DFT results

Zr3WMo2N6 (R3), Hf substituting for Zr (site 2 of 3), 11.1% Hf
functional: GGA-PBEsol
lattice constant a: 5.096 Å
lattice constant c: 17.38 Å
mean distance from the doped site to its 6 nearest neighbours: 2.253 Å
change in volume per atom: -0.170 %

B5N2P2As (Cm, #8)
functional: GGA-PBE
lattice constant a: 15.56 Å
lattice constant b: 3.012 Å
lattice constant c: 4.267 Å

Mo5Nb2Ti (Cm, #8), tantalum at the molybdenum position (next to 8 Mo, 5 Nb and 1 Ti), -2.4% biaxial strain in the (001) plane (indexed on the ordered cell), 5% Ta doping
functional: GGA-PBE
lattice constant a: 9.360 Å
lattice constant b: 4.409 Å
lattice constant c: 6.513 Å
mean distance from the doped site to its 14 nearest neighbours: 2.943 Å
change in volume per atom: 0.370 %

SiGe (P-3m1, #164)
functional: GGA-PBE
lattice constant a: 3.950 Å
lattice constant c: 6.529 Å

Ga2S2Te (I41md), Pb substituting for Ga, 1 in 12
functional: r²SCAN
lattice constant a: 7.197 Å
lattice constant c: 10.38 Å
mean distance from the doped site to its 4 nearest neighbours: 2.798 Å
change in volume per atom: 3.297 %

SrTiO3 (R3m)
functional: GGA-PBE
lattice constant a: 5.581 Å
lattice constant c: 6.859 Å
density: 4.939 g/cm³
mean distance to the nearest neighbour: 2.059 Å
mean distance from Sr to its 12 nearest neighbours: 2.796 Å
measured: SrTiO3 (isometric, Pm-3m): density 5.13 g/cm³ (single crystal)

SnGeBr2I2 (P2/m, #10)
functional: rVV10
lattice constant a: 6.674 Å
lattice constant b: 4.289 Å
lattice constant c: 7.470 Å

diindium pentatelluride (In2Te5) (Cmc2_1, #36)
functional: PBE+D3(BJ)
lattice constant a: 4.320 Å
lattice constant b: 16.29 Å
lattice constant c: 13.32 Å
density: 6.148 g/cm³
mean distance to the nearest neighbour: 2.830 Å
mean spacing of the layers: 6.660 Å

CrLiPBr (P3m1, #156), tellurium at the bromine position, 1 in every 9 substituted
functional: GGA-PBEsol
lattice constant a: 3.549 Å
lattice constant c: 6.412 Å
mean distance from the doped site to its 6 nearest neighbours: 2.742 Å
change in volume per atom: 0.722 %

RbCsO6Cl2 (R3m, #160), tellurium at the chlorine position (site 2 of 2), 1 in every 6 substituted
functional: GGA-PBE
lattice constant a: 6.377 Å
lattice constant c: 18.07 Å
mean distance from the doped site to its 3 nearest neighbours: 1.857 Å
change in volume per atom: 1.056 %

wurtzite cadmium selenide, iodine at the selenium position, x_I = 25%
functional: GGA-PBE
lattice constant a: 4.436 Å
lattice constant c: 7.766 Å
mean distance from the doped site to its 4 nearest neighbours: 3.123 Å
change in volume per atom: 10.88 %

cadmium (Cd) (Cmcm, #63)
functional: GGA-PBEsol
lattice constant a: 2.953 Å
lattice constant b: 5.132 Å
lattice constant c: 5.543 Å
density: 8.887 g/cm³
mean distance to the nearest neighbour: 2.953 Å
mean distance from Cd to its 12 nearest neighbours: 3.107 Å
measured: Cd (P63/mmc): density 8.64 g/cm³ (given as specific gravity)

ScAlN2 (C2/m), under +1% of biaxial strain in the (11-20) plane ({110} on the underlying cubic axes)
functional: GGA-PBE
lattice constant a: 5.349 Å
lattice constant b: 3.044 Å
lattice constant c: 5.300 Å

NbSiC2 (R3m, #160)
functional: GGA-PBEsol
lattice constant a: 3.185 Å
lattice constant c: 16.59 Å
density: 4.955 g/cm³
mean distance to the nearest neighbour: 1.954 Å
shortest distance between two atoms: 1.914 Å

AlGa2InSb4 (Pmm2, #25), -2.25% (100) epitaxial strain, {100} in tetragonal indexing
functional: GGA-PBEsol
lattice constant a: 4.309 Å
lattice constant b: 4.475 Å
lattice constant c: 12.16 Å

AlGaIn2Sb4 (Pmm2, #25), germanium at the gallium position, 1 in every 4 substituted
functional: GGA-PBEsol
lattice constant a: 4.487 Å
lattice constant b: 8.973 Å
lattice constant c: 6.359 Å
mean distance from the doped site to its 4 nearest neighbours: 2.708 Å
change in volume per atom: 1.193 %

VHfLi2O4 (P4/mmm, #123)
functional: GGA-PBEsol
lattice constant a: 4.243 Å
lattice constant c: 4.062 Å

Mg2YB6 (P2/m)
functional: GGA-PBEsol
lattice constant a: 3.151 Å
lattice constant b: 3.653 Å
lattice constant c: 8.239 Å

Ga3InSe2S2 (P3m1, #156)
functional: PBE+D3(BJ)
lattice constant a: 3.759 Å
lattice constant c: 15.81 Å

vanadium dioxide (VO2), (100)-cut slab, ≈11-Å-thick layer
functional: GGA-PBEsol
lattice constant a: 2.806 Å
lattice constant b: 4.540 Å
mean distance to the nearest neighbour: 1.842 Å
height between the outermost atoms: 11.02 Å

NbTaC2 (C2/m, #12)
functional: GGA-PBEsol
lattice constant a: 13.68 Å
lattice constant b: 3.147 Å
lattice constant c: 6.284 Å
density: 11.27 g/cm³
mean distance to the nearest neighbour: 2.210 Å
β of the conventional cell: 103.3 °

VNbN2 (P-6m2, #187)
functional: GGA-PBEsol
lattice constant a: 2.865 Å
lattice constant c: 5.304 Å
density: 7.567 g/cm³
mean distance to the nearest neighbour: 2.097 Å
shortest distance between two atoms: 2.074 Å

alpha-antimony telluride, bismuth at the tellurium position (3-fold site), +3% equibiaxial strain parallel to (0001), Bi doping level 4.76%
functional: PBE+D3(BJ)
lattice constant a: 4.402 Å
lattice constant c: 29.11 Å
mean distance from the doped site to its 3 nearest neighbours: 3.081 Å
change in volume per atom: 0.736 %

GST124 (GeSb2Te4), indium at the germanium position in a sheet, 1 in every 4 substituted
functional: GGA-PBEsol
lattice constant a: 4.235 Å
height between the outermost atoms: 10.77 Å
mean distance from the doped site to its 6 nearest neighbours: 3.032 Å
change in area per atom: 0.951 %

Al3GaN4 (P3m1, #156), boron at the gallium position, 1 in every 4 substituted
functional: GGA-PBEsol
lattice constant a: 3.094 Å
lattice constant c: 9.946 Å
mean distance from the doped site to its 4 nearest neighbours: 1.665 Å
change in volume per atom: -3.595 %

GeSi2 (C2/m, #12)
functional: GGA-PBE
lattice constant a: 13.04 Å
lattice constant b: 3.941 Å
lattice constant c: 5.559 Å
β of the conventional cell: 115.2 °

ZrTi3Si8 (Cm), Nb substituting for Ti (site 2 of 2), 1 in 6
functional: GGA-PBEsol
lattice constant a: 7.131 Å
lattice constant b: 7.196 Å
lattice constant c: 7.096 Å
mean distance from the doped site to its 10 nearest neighbours: 2.685 Å
change in volume per atom: 0.528 %

Ga2CS (P3m1, #156), cadmium at the gallium position (3-fold site), (0001) biaxial strain ε_∥ = +2% (ordered-cell indexing), 1 of 18 sublattice sites
functional: GGA-PBE
lattice constant a: 3.607 Å
lattice constant c: 6.236 Å
mean distance from the doped site to its 3 nearest neighbours: 2.289 Å
change in volume per atom: 0.788 %

SnSi4Ge5 (I-4)
functional: DFT-LDA
lattice constant a: 8.865 Å
lattice constant c: 5.614 Å

PtLiF6 (R-3, #148), antimony at the platinum position, 1 in every 4 substituted
functional: GGA-PBE
lattice constant a: 5.223 Å
lattice constant c: 13.73 Å
mean distance from the doped site to its 6 nearest neighbours: 1.919 Å
change in volume per atom: 2.139 %

SnGe3 (P3m1, #156)
functional: r²SCAN
lattice constant a: 4.162 Å
lattice constant c: 6.881 Å

rubidium hexachloroplumbate (Rb2PbCl6) (Fm-3m, #225)
functional: r²SCAN
lattice constant a: 10.28 Å
measured: a = 10.22 Å (K2PtCl6 type (J1_1))